Simulation summary

According to DFT-PBE, a sheet of GaTe has an enthalpy of formation of -0.36 eV/atom.
According to DFT-r2SCAN, Pd5Pt3Si8 (space group Cm) (remark: doubtful: it includes the strain energy of another functional's geometry) has an enthalpy of formation of -0.59 eV/atom.